{"compound": "LaTiNbO6", "space_group": "C2, no. 5", "method": "r2SCAN", "clamped-ion dielectric permittivity ε(∞)": 4.78, "ε_ion": 23.1, "refractive index n": 2.19, "birefringence Δn": 0.267, "sub-gap reflectivity R": 0.139, "electronic polarizability volume [Å³ per formula unit]": 15.8}